Computed values

The Pd interstitial in α-Al2O3 was studied in HSE06, where its closest palladium–oxygen distance, charge state +2 equals 2.08 Å, its closest palladium–oxygen distance, charge state +1 equals 2.07 Å, its closest palladium–oxygen distance, charge state 0 equals 2.03 Å and its closest palladium–oxygen distance, charge state -2 equals 2.18 Å.
Within r2SCAN, an O atom (bonded to 1 In, 2 Ga and 1 Zn; 3.44 Å from the defect) at an O vacancy (charge +2; the missing O was bonded to 2 In and 2 Zn; nearest metals Zn at 1.6 Å, Zn at 1.9 Å, In at 2.5 Å, In at 2.6 Å and Ga at 3.0 Å) in amorphous InGaZnO4 (cooled at 270 K/ps) (remark: not checked against measurements; a learned potential made the glass; includes a lasting rearrangement of the glass; without the cell's charged background, about 0.2 eV higher per unit of positive charge; with the core hole its sign may differ) is found to have an O 1s binding energy shift in the initial-state approximation, relative to the O mean in the pristine film of 0.26 eV and an initial-state ΔBE(O 1s) vs. the same atom without the defect of -0.31 eV.
Within scalar-relativistic r2SCAN, an isolated pair of neutral Ru and Tl atoms (lowest electronic state found, spin-unrestricted) is found to have a total spin squared ⟨S²⟩ at an interatomic distance of 1.5 Å of 0.76, a total spin squared ⟨S²⟩ at an interatomic distance of 1.6 Å of 0.75, a total spin squared ⟨S²⟩ at an interatomic distance of 1.8 Å of 3.78, a total spin squared ⟨S²⟩ at an interatomic distance of 2 Å of 3.79, a total spin squared ⟨S²⟩ at an interatomic distance of 2.2 Å of 3.79 and a total spin squared ⟨S²⟩ at an interatomic distance of 2.4 Å of 3.81.
A Zn atom (neighbours O at 1.90, 1.94, 1.97 and 2.01 Å; nearest metal Ga at 2.67 Å; 2.49 Å from the defect) at interstitial H (charge +1; as a hydroxyl; nearest metals Zn at 2.3 Å, Zn at 2.5 Å, In at 2.7 Å, Ga at 2.9 Å and Ga at 3.0 Å) in amorphous phase of In-Ga-Zn-O with 2:2:1 cation stoichiometry was studied in r2SCAN (remark: not checked against measurements; a learned potential made the glass; includes a lasting rearrangement of the glass; without the cell's charged background, about 0.2 eV higher per unit of positive charge; with the core hole its sign may differ), where its Zn 1s binding energy shift in the initial-state approximation, relative to the Zn mean in the pristine film equals 0.45 eV and its initial-state ΔBE(Zn 1s) vs. the same atom without the defect equals 0.45 eV.